crystal, case, theory, remark, result
fluorine-passivated β-Ga2O3(010) with 11.6 fluorine atoms per nm², "ligand transfer F* + TiCl4 → Cl* + TiFCl3, which hands Cl to a top Ga atom (originally bonded to 3 F and 2 O), 1.37 nm² surface cell", r²SCAN+rVV10, "this method missed its lab check on barriers; a higher saddle may lie on the way; a lower path may exist; a more strongly bound state lies off this path; the saddle may be that of another motion; the surface is metastable, as it has a lower form", "overall barrier (largest rise from any state to a later one, desorption included) 1.33 eV"
otherwise H-covered Si(001)-2×1, "reaction GeH3* + H* → GeH2* + H2(g) (elimination from an adsorbed fragment; the group's H leaves with the other site's H) at the two atoms of one dimer (Ge-GeH3 and Ge-H), 2.36 nm² cell", HSE06-D3(BJ)//r²SCAN+rVV10, "not checked against measurements; the path ends above the lowest product, and the step's own rise may be far lower; the path's product lies well above the lowest", "overall barrier (largest rise from any state to a later one, desorption included) 2.24 eV"
(0001) surface of GaN with three quarters of the topmost gallium atoms capped by OH and the remainder by H2O, "etch step *Ga + *OH + HBr(g) → *Ga-Br + H2O(g) (HBr turning OH into H2O), 1.05 nm² surface cell", r²SCAN+rVV10, "not checked against measurements; a better way to the gas may need less; a higher saddle may lie on the way; other bonds change too; the polar slab has an unscreened field; the saddle covers only a later part of the step; the saddle may be that of another motion; the surface is metastable, as it has a lower form", "overall barrier (largest rise from any state to a later one, desorption included) 0.39 eV"
"hydroxylated α-Al2O3(0001), with 15.3 bridging OH per nm²", "etch step *Al + *OH + HF(g) + HF(g) → *Al-F + HF(g) + H2O(g) (HF turning OH into H2O, with a second HF as the proton's relay), 1.37 nm² cell", ωB97M-V//r²SCAN+rVV10, not checked against measurements; a barrierless path may exist; a better way to the gas may need less; a higher saddle may lie on the way; a lower path may exist; a surface atom is also pulled from its site; the saddle covers only a later part of the step, "overall barrier (largest rise from any state to a later one, desorption included) 3.29 eV"
Ru(10-10) + 4.4 F nm⁻² (terrace), "etch step *RuO + *F → RuOF(g) (the Ru is an adatom, and takes F from the terrace), 0.92 nm² surface cell", r²SCAN+rVV10, not checked against measurements; r2SCAN+rVV10's magnetism here may be an artefact; the open-shell product is less sure; the saddle may be that of another motion, "overall barrier (largest rise from any state to a later one, desorption included) 5.51 eV"
bare Ta(110) surface, "reaction F* + BF2* → BF3 (ligand's removal by a reducing agent's fragment; following BF3 → BF2* + F*; the grafted B is bonded to three Ta of the surface), 1.23 nm² surface cell", RPBE//r²SCAN+rVV10, not checked against measurements; a higher saddle may lie on the way, "overall barrier (largest rise from any state to a later one, desorption included) 0.63 eV"
surface-fluorinated monoclinic HfO2(-111) (F coverage: 18.3 atoms/nm²), "ligand transfer F* + SnCl4 → Cl* + SnFCl3, which hands Cl to a top Hf atom (originally bonded to 5 F and 3 O), 1.31 nm² surface cell", ωB97M-V//r²SCAN+rVV10, "r2SCAN+rVV10 missed its lab check on barriers; a higher saddle may lie on the way; a lower path may exist; a more strongly bound state lies off this path; the saddle may be that of another motion; the starting site has a lower form; the surface is metastable, as it has a lower form", "overall barrier (largest rise from any state to a later one, desorption included) 1.34 eV"
subsurface B migration toward the (110) surface of Rh, "from the preferred subsurface site in the top 2.15 Å to the preferred adsorption site, at 1.6 B atoms per nm²", BEEF-vdW on rescaled rev-vdW-DF2 geometries, not checked against measurements; a host atom moved far off its site, overall barrier (without zero-point energy) 0.23 eV
"hydroxylated bixbyite In2O3(111), with 3.4 bridging OH per nm²", "etch step *In + *OH + HBr(g) → *In-Br + H2O(g) (HBr turning OH into H2O), 1.78 nm² cell", RPBE//r²SCAN+rVV10, not checked against measurements; a better way to the gas may need less; no saddle was found, "overall barrier (largest rise from any state to a later one, desorption included) 0.55 eV"
inward diffusive transport of N at the mixed Si–Ti termination of TiSi(210), "axes b < c < a, the most weakly bound atom of an adsorbed layer of 5.1 N atoms/nm² (5 per cell), with the others left on the surface, from its most stable site on the surface to that up to 2.15 Å deep", BEEF-vdW on rescaled rev-vdW-DF2 geometries, not checked against measurements, overall barrier (without zero-point energy) 1.20 eV
inward diffusive transport of O at the mixed Al–Rh termination of RhAl(110), "oxygen at 1.3 atoms per nm², moving from its lowest energy minimum at depths up to 2.15 Å to its lowest at depths of 2.15 to 4.3 Å", RPBE on rescaled rev-vdW-DF2 geometries, not checked against measurements, overall barrier (without zero-point energy) 0.40 eV
inward diffusion of F at the Ni/Si-terminated NiSi(010) surface, "axes b < a < c, the most weakly bound atom of an adsorbed layer of 5.2 F atoms/nm² (3 per cell), with the others left on the surface, from its most stable site on the surface to that up to 2.15 Å deep", r²SCAN+rVV10 on rescaled rev-vdW-DF2 geometries, not checked against measurements; the saddle leads to a state with a displaced host atom, overall barrier (without zero-point energy) 4.13 eV